r²SCAN+rVV10 shifted to the HSE06 gap run on cesium sodium sulfide CsNaS (P4/nmm, No. 129) finished: photon energy hν at the 1 per micron onset of direct absorption = 3.74 eV, calculated E_onset − Eg = 0.14 eV, photon energy hν at the 10 per micron onset of direct absorption = 4.57 eV, α at 589 nm (direct transitions only) = 0.00 per μm, theoretical maximum power conversion efficiency of a 0.5 μm thick solar cell from direct absorption = 0.3 %
r²SCAN shifted to the HSE06 gap run on Al2UO6 (C2/m) finished: photon energy hν at the 1 per micron onset of direct absorption = 3.41 eV, calculated E_onset − Eg = 0.24 eV, photon energy hν at the 10 per micron onset of direct absorption = 3.63 eV, α at 589 nm (direct transitions only) = 0.00 per μm, theoretical maximum power conversion efficiency of a 0.5 μm thick solar cell from direct absorption = 1.5 %
r²SCAN+rVV10 shifted to the HSE06 gap run on H6SSi2 (Pbcn, No. 60) finished: photon energy hν at the 1 per micron onset of direct absorption = 5.66 eV, calculated E_onset − Eg = 0.05 eV, photon energy hν at the 10 per micron onset of direct absorption = 5.88 eV, α at 589 nm (direct transitions only) = 0.00 per μm, theoretical maximum power conversion efficiency of a 0.5 μm thick solar cell from direct absorption = 0.0 %
r²SCAN shifted to the HSE06 gap run on lithium platinum titanium oxide Li4PtTiO6 (C2, No. 5) finished: photon energy hν at the 1 per micron onset of direct absorption = 4.17 eV, calculated E_onset − Eg = 0.18 eV, photon energy hν at the 10 per micron onset of direct absorption = 4.25 eV, α at 589 nm (direct transitions only) = 0.00 per μm, theoretical maximum power conversion efficiency of a 0.5 μm thick solar cell from direct absorption = 0.0 %
r²SCAN shifted to the HSE06 gap run on potassium beryllium oxide K2Be2O3 (P2_1/c, No. 14) finished: photon energy hν at the 1 per micron onset of direct absorption = 5.92 eV, calculated E_onset − Eg = 0.81 eV, photon energy hν at the 10 per micron onset of direct absorption = 6.98 eV, α at 589 nm (direct transitions only) = 0.00 per μm, theoretical maximum power conversion efficiency of a 0.5 μm thick solar cell from direct absorption = 0.0 %
r²SCAN shifted to the HSE06 gap run on CuDy3S7Si (P6_3, No. 173) (remark: 4f levels left out) finished: photon energy hν at the 1 per micron onset of direct absorption = 3.19 eV, calculated E_onset − Eg = 0.47 eV, photon energy hν at the 10 per micron onset of direct absorption = 3.76 eV, α at 589 nm (direct transitions only) = 0.00 per μm, theoretical maximum power conversion efficiency of a 0.5 μm thick solar cell from direct absorption = 2.8 %
r²SCAN shifted to the HSE06 gap run on IO3Rb (Pmn2_1, No. 31) finished: photon energy hν at the 1 per micron onset of direct absorption = 3.88 eV, calculated E_onset − Eg = 0.04 eV, photon energy hν at the 10 per micron onset of direct absorption = 4.50 eV, α at 589 nm (direct transitions only) = 0.00 per μm, theoretical maximum power conversion efficiency of a 0.5 μm thick solar cell from direct absorption = 0.1 %
r²SCAN+rVV10 shifted to the HSE06 gap run on CoH4C6O3 (P-1, No. 2) finished: photon energy hν at the 1 per micron onset of direct absorption = 4.26 eV, calculated E_onset − Eg = 0.03 eV, photon energy hν at the 10 per micron onset of direct absorption = 4.54 eV, α at 589 nm (direct transitions only) = 0.00 per μm, theoretical maximum power conversion efficiency of a 0.5 μm thick solar cell from direct absorption = 0.0 %
r²SCAN shifted to the HSE06 gap run on lanthanum zirconium fluoride LaZrF7 (P2_1, No. 4) finished: photon energy hν at the 1 per micron onset of direct absorption = 8.69 eV, calculated E_onset − Eg = 0.09 eV, photon energy hν at the 10 per micron onset of direct absorption = 9.00 eV, α at 589 nm (direct transitions only) = 0.00 per μm, theoretical maximum power conversion efficiency of a 0.5 μm thick solar cell from direct absorption = 0.0 %
r²SCAN shifted to the HSE06 gap run on Na2O9P2U (Pna2_1, No. 33) finished: photon energy hν at the 1 per micron onset of direct absorption = 4.42 eV, calculated E_onset − Eg = 0.11 eV, photon energy hν at the 10 per micron onset of direct absorption = 4.51 eV, α at 589 nm (direct transitions only) = 0.00 per μm, theoretical maximum power conversion efficiency of a 0.5 μm thick solar cell from direct absorption = 0.0 %
r²SCAN+U shifted to the HSE06 gap run on Co3B7O13I (R3c) finished: photon energy hν at the 1 per micron onset of direct absorption = 4.52 eV, calculated E_onset − Eg = 0.04 eV, photon energy hν at the 10 per micron onset of direct absorption = 4.67 eV, α at 589 nm (direct transitions only) = 0.00 per μm, theoretical maximum power conversion efficiency of a 0.5 μm thick solar cell from direct absorption = 0.0 %
r²SCAN shifted to the HSE06 gap run on Be2Dy2GeO7 (P-42_1m, No. 113) (remark: 4f levels left out) finished: photon energy hν at the 1 per micron onset of direct absorption = 6.36 eV, calculated E_onset − Eg = 0.01 eV, photon energy hν at the 10 per micron onset of direct absorption = 7.17 eV, α at 589 nm (direct transitions only) = 0.00 per μm, theoretical maximum power conversion efficiency of a 0.5 μm thick solar cell from direct absorption = 0.0 %
r²SCAN+rVV10 shifted to the HSE06 gap run on K3Y3ZrS8 (R-3m) finished: photon energy hν at the 1 per micron onset of direct absorption = 3.07 eV, calculated E_onset − Eg = 0.27 eV, photon energy hν at the 10 per micron onset of direct absorption = 3.59 eV, α at 589 nm (direct transitions only) = 0.00 per μm, theoretical maximum power conversion efficiency of a 0.5 μm thick solar cell from direct absorption = 3.8 %
r²SCAN+U+rVV10 shifted to the HSE06 gap run on RbScVCl6 (P-31c) finished: photon energy hν at the 1 per micron onset of direct absorption = 3.41 eV, calculated E_onset − Eg = 0.08 eV, photon energy hν at the 10 per micron onset of direct absorption = 3.48 eV, α at 589 nm (direct transitions only) = 0.00 per μm, theoretical maximum power conversion efficiency of a 0.5 μm thick solar cell from direct absorption = 1.0 %
r²SCAN+rVV10 shifted to the HSE06 gap run on C4H14MoN2S4 (P-1, No. 2) finished: photon energy hν at the 1 per micron onset of direct absorption = 2.92 eV, calculated E_onset − Eg = 0.06 eV, photon energy hν at the 10 per micron onset of direct absorption = 2.99 eV, α at 589 nm (direct transitions only) = 0.00 per μm, theoretical maximum power conversion efficiency of a 0.5 μm thick solar cell from direct absorption = 5.3 %
r²SCAN shifted to the HSE06 gap run on thallium vanadium oxide TlVO3 (Pbcm, No. 57) finished: photon energy hν at the 1 per micron onset of direct absorption = 4.11 eV, calculated E_onset − Eg = 0.08 eV, photon energy hν at the 10 per micron onset of direct absorption = 4.22 eV, α at 589 nm (direct transitions only) = 0.00 per μm, theoretical maximum power conversion efficiency of a 0.5 μm thick solar cell from direct absorption = 0.0 %
r²SCAN+rVV10 shifted to the HSE06 gap run on ClH2Pu (R-3m, No. 166) finished: photon energy hν at the 1 per micron onset of direct absorption = 3.33 eV, calculated E_onset − Eg = 0.09 eV, photon energy hν at the 10 per micron onset of direct absorption = 3.38 eV, α at 589 nm (direct transitions only) = 0.00 per μm, theoretical maximum power conversion efficiency of a 0.5 μm thick solar cell from direct absorption = 2.0 %
r²SCAN shifted to the HSE06 gap+SOC run on ordered Hg0.2Cd0.8F2 (R-3m, No. 166) finished: photon energy hν at the 1 per micron onset of direct absorption = 4.85 eV, calculated E_onset − Eg = 1.11 eV, photon energy hν at the 10 per micron onset of direct absorption = 5.66 eV, α at 589 nm (direct transitions only) = 0.00 per μm, theoretical maximum power conversion efficiency of a 0.5 μm thick solar cell from direct absorption = 0.0 %
r²SCAN shifted to the HSE06 gap run on gadolinium yttrium oxide Gd3Y5O12 (P1, No. 1) finished: photon energy hν at the 1 per micron onset of direct absorption = 5.52 eV, calculated E_onset − Eg = 0.12 eV, photon energy hν at the 10 per micron onset of direct absorption = 6.27 eV, α at 589 nm (direct transitions only) = 0.00 per μm, theoretical maximum power conversion efficiency of a 0.5 μm thick solar cell from direct absorption = 0.0 %
r²SCAN shifted to the HSE06 gap run on aluminum vanadium oxide AlVO4 (Pnc2, No. 30) finished: photon energy hν at the 1 per micron onset of direct absorption = 3.34 eV, calculated E_onset − Eg = 0.08 eV, photon energy hν at the 10 per micron onset of direct absorption = 3.43 eV, α at 589 nm (direct transitions only) = 0.00 per μm, theoretical maximum power conversion efficiency of a 0.5 μm thick solar cell from direct absorption = 2.0 %
r²SCAN+U shifted to the HSE06 gap run on CoF6Si (R-3, No. 148) finished: photon energy hν at the 1 per micron onset of direct absorption = 6.46 eV, calculated E_onset − Eg = 1.15 eV, photon energy hν at the 10 per micron onset of direct absorption = 7.65 eV, α at 589 nm (direct transitions only) = 0.00 per μm, theoretical maximum power conversion efficiency of a 0.5 μm thick solar cell from direct absorption = 0.0 %
r²SCAN shifted to the HSE06 gap run on K5Pr4Si4O16F (I-4) (remark: 4f levels left out) finished: photon energy hν at the 1 per micron onset of direct absorption = 7.01 eV, calculated E_onset − Eg = 0.17 eV, photon energy hν at the 10 per micron onset of direct absorption = 7.12 eV, α at 589 nm (direct transitions only) = 0.00 per μm, theoretical maximum power conversion efficiency of a 0.5 μm thick solar cell from direct absorption = 0.0 %
r²SCAN+U+rVV10 shifted to the HSE06 gap run on Cl5Cs2OW (I4mm, No. 107) finished: photon energy hν at the 1 per micron onset of direct absorption = 3.11 eV, calculated E_onset − Eg = 0.40 eV, photon energy hν at the 10 per micron onset of direct absorption = 4.23 eV, α at 589 nm (direct transitions only) = 0.00 per μm, theoretical maximum power conversion efficiency of a 0.5 μm thick solar cell from direct absorption = 1.8 %
r²SCAN+U shifted to the HSE06 gap run on cobalt vanadium oxide CoV3O8 (Iba2, No. 45) finished: photon energy hν at the 1 per micron onset of direct absorption = 3.09 eV, calculated E_onset − Eg = 0.11 eV, photon energy hν at the 10 per micron onset of direct absorption = 3.92 eV, α at 589 nm (direct transitions only) = 0.00 per μm, theoretical maximum power conversion efficiency of a 0.5 μm thick solar cell from direct absorption = 3.6 %
r²SCAN shifted to the HSE06 gap run on LuO3Pr perovskite (remark: 4f levels left out) finished: photon energy hν at the 1 per micron onset of direct absorption = 6.27 eV, calculated E_onset − Eg = 0.10 eV, photon energy hν at the 10 per micron onset of direct absorption = 6.53 eV, α at 589 nm (direct transitions only) = 0.00 per μm, theoretical maximum power conversion efficiency of a 0.5 μm thick solar cell from direct absorption = 0.0 %
r²SCAN+rVV10 shifted to the HSE06 gap run on potassium strontium plutonium bromide KSrPuBr6 (P-31c, No. 163) finished: photon energy hν at the 1 per micron onset of direct absorption = 5.39 eV, calculated E_onset − Eg = 1.86 eV, photon energy hν at the 10 per micron onset of direct absorption = 6.02 eV, α at 589 nm (direct transitions only) = 0.00 per μm, theoretical maximum power conversion efficiency of a 0.5 μm thick solar cell from direct absorption = 0.1 %
r²SCAN shifted to the HSE06 gap run on potassium niobium oxide KNb3O8 (Pmmn, No. 59) finished: photon energy hν at the 1 per micron onset of direct absorption = 4.40 eV, calculated E_onset − Eg = 0.29 eV, photon energy hν at the 10 per micron onset of direct absorption = 4.76 eV, α at 589 nm (direct transitions only) = 0.00 per μm, theoretical maximum power conversion efficiency of a 0.5 μm thick solar cell from direct absorption = 0.0 %
r²SCAN+U shifted to the HSE06 gap run on LiFeAs2O7 (C2) finished: photon energy hν at the 1 per micron onset of direct absorption = 4.32 eV, calculated E_onset − Eg = 0.02 eV, photon energy hν at the 10 per micron onset of direct absorption = 4.44 eV, α at 589 nm (direct transitions only) = 0.00 per μm, theoretical maximum power conversion efficiency of a 0.5 μm thick solar cell from direct absorption = 0.0 %
r²SCAN shifted to the HSE06 gap+SOC run on barium bismuth scandium oxide Ba2BiScO5 (Cmc2_1, No. 36) finished: photon energy hν at the 1 per micron onset of direct absorption = 3.13 eV, calculated E_onset − Eg = 0.33 eV, photon energy hν at the 10 per micron onset of direct absorption = 3.98 eV, α at 589 nm (direct transitions only) = 0.00 per μm, theoretical maximum power conversion efficiency of a 0.5 μm thick solar cell from direct absorption = 2.8 %
r²SCAN shifted to the HSE06 gap run on calcium cadmium tin oxide CaCdSnO4 (Imma, No. 74) finished: photon energy hν at the 1 per micron onset of direct absorption = 4.21 eV, calculated E_onset − Eg = 1.22 eV, photon energy hν at the 10 per micron onset of direct absorption = 4.78 eV, α at 589 nm (direct transitions only) = 0.00 per μm, theoretical maximum power conversion efficiency of a 0.5 μm thick solar cell from direct absorption = 0.4 %
r²SCAN shifted to the HSE06 gap run on bismuth vanadium oxide BiVO4 (Pnna, No. 52) finished: photon energy hν at the 1 per micron onset of direct absorption = 3.54 eV, calculated E_onset − Eg = 0.21 eV, photon energy hν at the 10 per micron onset of direct absorption = 3.78 eV, α at 589 nm (direct transitions only) = 0.00 per μm, theoretical maximum power conversion efficiency of a 0.5 μm thick solar cell from direct absorption = 1.0 %
r²SCAN+rVV10 shifted to the HSE06 gap run on C9H14O2 (P2_1, No. 4) finished: photon energy hν at the 1 per micron onset of direct absorption = 5.42 eV, calculated E_onset − Eg = 0.17 eV, photon energy hν at the 10 per micron onset of direct absorption = 6.05 eV, α at 589 nm (direct transitions only) = 0.00 per μm, theoretical maximum power conversion efficiency of a 0.5 μm thick solar cell from direct absorption = 0.0 %